Compound & Symmetry & System & Theory & Remark & Formation energy [eV] \\
\hline
orthorhombic NbRhP & Pnma, no. 62 & neutral niobium vacancy, 24-atom host supercell, chemical potentials taken from the elemental phases & PBEsol & - & 1.69 \\
tetragonal Nb$_{2}$In & I4/mmm, no. 139 & neutral indium-on-niobium antisite, 27-atom cell, Nb-rich growth conditions & PET-OMAD-S (machine-learned potential) & - & 0.25 \\
orthorhombic Hg$_{3}$Se$_{2}$Te & Pmm2, no. 25 & neutral selenium vacancy (site 1 of 3), 24-atom host supercell, chemical potentials taken from the elemental phases & rev-vdW-DF2 & doubtful: it includes the strain energy of another functional's geometry & 1.41 \\
monoclinic SbTeBr & C2/m, no. 12 & neutral tellurium vacancy, 36-atom host supercell, chemical potentials taken from the elemental phases & r2SCAN+D4+SOC & doubtful: it includes the strain energy of another functional's geometry & 1.22 \\
orthorhombic CdZn$_{2}$SeTe$_{2}$ & C222, no. 21 & neutral interstitial lithium, 24-atom host supercell, chemical potentials taken from the elemental phases & r2SCAN & - & -0.21 \\
La2AuCu2 & P4/mbm & neutral Cu vacancy, 30-atom cell, from the pure elements & r2SCAN & - & 0.14 \\
orthorhombic Zr$_{4}$AlN$_{2}$ & Cmcm, no. 63 & neutral interstitial oxygen, 28-atom host supercell, chemical potentials taken from the elemental phases & MS-PBEl & doubtful: it includes the strain energy of another functional's geometry & -3.40 \\
TiVCSi & Pmm2 & neutral C interstitial, 32-atom cell, from the pure elements & HSE06 & doubtful: it includes the strain energy of another functional's geometry & 0.27 \\
trigonal La$_{6}$RhSn$_{2}$ & P31m, no. 157 & neutral lanthanum vacancy (12-fold site), 27-atom host supercell, chemical potentials taken from the elemental phases & PBEsol & - & 1.59 \\
Mg3Zr4 & P63/m & neutral Mg vacancy, 28-atom cell, Zr-rich & PET-OMat-S (machine-learned potential) & - & 1.63 \\
triclinic In$_{2}$Ga$_{6}$P$_{3}$As$_{5}$ & P1, no. 1 & neutral arsenic-on-gallium antisite (site 4 of 6), 32-atom host supercell, chemical potentials taken from the elemental phases & mBEEF & doubtful: it includes the strain energy of another functional's geometry & 2.33 \\
tetragonal Hf$_{2}$PtAl$_{2}$ & P4/mbm, no. 127 & neutral platinum self-interstitial, 40-atom host supercell, chemical potentials taken from the elemental phases & optB86b-vdW & doubtful: it includes the strain energy of another functional's geometry & -1.60 \\
V$_{2}$Sn$_{2}$S$_{3}$Se$_{5}$ & - & neutral sulfur vacancy (site 2 of 3) in a sheet, 36-atom host supercell, chemical potentials taken from the elemental phases & PBEsol & - & 1.83 \\
monoclinic Li$_{2}$HgHF$_{6}$ & C2/m, no. 12 & neutral lithium vacancy, 30-atom host supercell, chemical potentials taken from the elemental phases & r2SCAN & doubtful & 6.49 \\
SnB2TiO6 & R-3 & neutral O interstitial, 40-atom cell, from the pure elements & r2SCAN & - & -0.85 \\
HfTi2C & Cmmm & neutral Hf vacancy, 36-atom cell, from the pure elements & SevenNet-0 (machine-learned potential) & - & 3.20 \\